First-principles data

With r2SCAN, we obtain for migration of the F interstitial in gold (space group Fm3̄m) (at the highest-energy saddle point for 3D diffusion, F coordinated by 7 Au) a lower vibrational energy ħω of F perpendicular to the migration path (host atoms fixed) of 38 meV and a higher vibrational energy ħω of F perpendicular to the migration path (host atoms fixed) of 38 meV.
Calculations on F trapped at a vacancy of C in MoC (space group P-6m2) (F next to 6 Mo and 8 C) with r2SCAN yield a F vibrational energy ħω (lowest of three modes, frozen host lattice) of 44 meV, a second-lowest of the three local vibrational mode energies of F (host atoms fixed) of 44 meV and a highest F vibrational frequency ħω in the rigid-lattice approximation of 44 meV.
With r2SCAN, we obtain for interstitial F in Ti2CN (space group I41/amd) (most stable site, F takes a site of N and pushes that atom out, F next to 6 Ti and 2 C and 1 N, one N atom moved from its own site to a site of C, host C displaced off the lattice sites) a F vibrational energy ħω (lowest of three modes, frozen host lattice) of 35 meV, a second-lowest of the three local vibrational mode energies of F (host atoms fixed) of 37 meV and a highest F vibrational frequency ħω in the rigid-lattice approximation of 47 meV.